Computed values

Compound & System & Functional & Remark & Result \\
\hline
the gas-phase dissociative ionization e⁻ + Mo(CO)5(thf) → Mo(CO)5⁺ + THF + 2 e⁻ & thf: tetrahydrofuran & r2SCAN-D4//ωB97X-D3(BJ) & not checked against measurements & 0 K thermochemical limit for the reaction 9.62 eV \\
amorphous In-Ga-O with In:Ga = 2:1 & O atom (bonded to 3 In and 1 Ga; 2.79 Å from the defect) at an O vacancy (charge +2; the missing O was bonded to 4 In; nearest metals In at 2.3 Å, In at 2.3 Å, In at 2.5 Å, In at 2.7 Å and Ga at 3.8 Å) & HSE06 on r2SCAN geometries & such values missed their lab check; a learned potential made the glass & NQCC C_Q for ¹⁷O -3.36 MHz \\
HfO2/SiO2 on a (001)-oriented silicon substrate & O atom (bonded to 4 Hf at 2.09 to 2.51 Å; 4.2 Å from the defect's centre; 3.6 Å into the amorphous HfO2 from the SiO2/HfO2 interface nearest the channel's upper face) at an O vacancy (charge +2; 4.5 Å into the amorphous HfO2 from the SiO2/HfO2 interface nearest the channel's upper face) in a stack & HSE06 & one small model of the interface; includes a wider rearrangement of the stack & oxygen partial atomic charge (IAO scheme, ground state) -0.79 e \\
intergranular diffusion of P along the Σ9 (221)[1-10] symmetric tilt boundary in fcc Rh & - & PBEsol & the same calculation in r2SCAN missed its lab check & E_a along [1-10], with any defect formation energy included 0.80 eV; E_a along [11-4], with any defect formation energy included 3.13 eV \\
amorphous In-Ga-Zn oxide (In:Ga:Zn = 2:1:2) & In atom (with a share of the trapped electrons; neighbours O at 2.05, 2.21 and 2.22 Å; nearest metal Zn at 2.71 Å; 3.73 Å from the defect) at interstitial H (charge -1; as a hydroxyl; nearest metals In at 2.7 Å, Zn at 2.7 Å, Zn at 2.7 Å, Ga at 2.9 Å and Zn at 3.0 Å) & r²SCAN & a learned potential made the glass; metals trap two of the electrons, and in HSE06 such forms are almost never as stable as charge +1; includes a lasting rearrangement of the glass & defect-induced increase in the s-electron population of the atom's sphere 0.15 \\
clean Ge(001)-(2×1) surface & reaction Si3H8(g) → SiH(SiH3)2* + H* (dissociative adsorption; SiH(SiH3)2 goes to the Sn atom and H to the Ge atom) at the two atoms of one dimer (bare Ge and bare Sn), 2.56 nm² cell & rev-vdW-DF2//r2SCAN+rVV10 & not checked against measurements & adsorption energy prior to reaction, negative for binding -0.62 eV; reaction energy relative to the separated reactants, product at the best site found -1.36 eV \\
substitutional Ru (on Co sites) at the Σ9 (221)[1-10] symmetric tilt grain boundary of cubic fluorite CoSi2 & one solute atom per 1.27 nm² & RPBE & not checked against measurements; the fracture surfaces are metastable & Rice-Wang embrittlement energy per solute atom, signed negative for embrittlers and positive for cohesion enhancers, solute at its lowest-energy site on either fracture surface -0.15 eV \\
interstitial O in amorphous In-Ga-Zn oxide (In:Ga:Zn = 3:1:2) & at a site where it rests at charge 0 as a peroxide ion, with O bonded to Zn at 1.93 Å, In at 2.44 Å, and O bonded to In at 2.27 Å, In at 2.31 Å, In at 2.32 Å & HISS & a learned potential made the glass; not checked against measurements, and a related check on crystals missed; a single hole may be bound too weakly; one site in one model; includes a lasting rearrangement of the glass; a lower form of another sort isn't counted & U_eff -0.81 eV \\